DFT results

Compound & Space group & System & Method & Remark & Result \\
\hline
KLiTlSb & R3m & - & DFT (r2SCAN) & - & Hill shear modulus 9.26 GPa; Hill-averaged Young's modulus 23.70 GPa; elastic constant C$_{11}$ 39.63 GPa; elastic constant C$_{12}$ 14.45 GPa; elastic constant C$_{13}$ 10.17 GPa \\
LiO$_2$Br & Cmcm & at the lattice parameters of LiO$_2$Cl & rev-vdW-DF2 & - & Hill shear modulus 19.55 GPa; Hill-averaged Young's modulus 51.05 GPa; Poisson's ratio (Voigt–Reuss–Hill average) 0.305; longitudinal sound velocity v$_l$ (polycrystalline) 4.430 km/s; speed of sound (shear waves, polycrystal) 2.345 km/s \\
MnFeCo$_4$Ga$_2$ & R$\bar{3}$m & R$\bar{3}$m configuration, 50% heteroatomic pairs & MACE-MPA-0 (machine-learned potential) & - & Hill shear modulus 89.31 GPa; Hill-averaged Young's modulus 229.4 GPa; elastic constant C$_{11}$ 328.8 GPa; elastic constant C$_{12}$ 118.0 GPa; elastic constant C$_{13}$ 92.02 GPa; elastic constant C$_{33}$ 332.5 GPa \\
SrNiO$_3$ & P6$_3$mc & - & DFT (PBEsol) & - & Hill shear modulus 24.05 GPa; Hill-averaged Young's modulus 65.80 GPa; elastic constant C$_{11}$ 166.4 GPa; elastic constant C$_{12}$ 52.36 GPa; elastic constant C$_{13}$ 26.04 GPa \\
L12 AgCu$_3$ & Pm$\bar{3}$m & at the lattice parameters of PdCu$_3$ & DFT (r2SCAN) & - & Hill shear modulus 56.65 GPa; Hill-averaged Young's modulus 153.7 GPa; elastic constant C$_{11}$ 217.5 GPa; elastic constant C$_{12}$ 159.6 GPa; elastic constant C$_{44}$ 88.56 GPa; Poisson's ratio (Voigt–Reuss–Hill average) 0.357 \\
Hg$_2$InAlCl$_4$ & Cm & - & PET-OMat-S (machine-learned potential) & doubtful: it relaxed to a cell whose proportions differ from the given one's by over 8% & Hill shear modulus 1.79 GPa; Hill-averaged Young's modulus 4.69 GPa; Poisson's ratio (Voigt–Reuss–Hill average) 0.311; longitudinal sound velocity v$_l$ (polycrystalline) 1.299 km/s; speed of sound (shear waves, polycrystal) 0.680 km/s; θ$_D$^el 68.09 K \\
Ta$_2$Cr$_3$Fe & R$\bar{3}$m & - & PET-OMat-S (machine-learned potential) & - & Hill shear modulus 69.52 GPa; Hill-averaged Young's modulus 189.2 GPa; elastic constant C$_{11}$ 318.1 GPa; elastic constant C$_{12}$ 178.9 GPa; elastic constant C$_{13}$ 181.6 GPa; elastic constant C$_{33}$ 317.4 GPa \\
Cu4AlGaO7 & P63/mmc & - & SevenNet-0 (machine-learned potential) & - & Hill shear modulus 22.80 GPa; Hill-averaged Young's modulus 64.99 GPa; elastic constant C$_{11}$ 177.2 GPa; elastic constant C$_{12}$ 139.9 GPa; elastic constant C$_{13}$ 109.2 GPa; elastic constant C$_{33}$ 230.7 GPa \\
Lu$_2$SSe$_2$ & C2 & - & SevenNet-l3i5 (machine-learned potential) & - & Hill shear modulus 26.07 GPa; Hill-averaged Young's modulus 65.54 GPa; maximum phonon frequency at Γ (simulation cell) 258.9 1/cm; energy relative to the Immm ordering -3.439 meV atom⁻¹; Poisson's ratio (Voigt–Reuss–Hill average) 0.257; longitudinal sound velocity v$_l$ (polycrystalline) 3.438 km/s \\
TaPd$_4$ & I4/m & - & MACE-MPA-0 (machine-learned potential) & - & Hill shear modulus 68.47 GPa; Hill-averaged Young's modulus 183.5 GPa; elastic constant C$_{11}$ 254.7 GPa; elastic constant C$_{12}$ 131.2 GPa; elastic constant C$_{13}$ 176.0 GPa; elastic constant C$_{33}$ 252.6 GPa \\
NaAlS$_2$ & I$\bar{4}$2d & - & PET-OMat-S (machine-learned potential) & - & Hill shear modulus 12.70 GPa; Hill-averaged Young's modulus 34.20 GPa; elastic constant C$_{11}$ 75.62 GPa; elastic constant C$_{12}$ 26.67 GPa; elastic constant C$_{13}$ 33.23 GPa; elastic constant C$_{33}$ 33.06 GPa \\
Cs$_4$CdZnGe$_2$ & C2/m & - & MACE-MPA-0 (machine-learned potential) & - & Hill shear modulus 4.01 GPa; Hill-averaged Young's modulus 10.69 GPa; Poisson's ratio (Voigt–Reuss–Hill average) 0.333; longitudinal sound velocity v$_l$ (polycrystalline) 1.930 km/s; speed of sound (shear waves, polycrystal) 0.966 km/s; θ$_D$^el 93.33 K \\